{"formula": "Y3N2S", "sg": "P-3m1, No. 164", "xc": "DFT (r2SCAN)", "mass density [g/cc]": 5.42, "decomposition energy (negative if stable) [meV/atom]": -1, "cohesion energy [eV/atom]": 6.21, "N(E_F) [per eV per atom]": 0.18}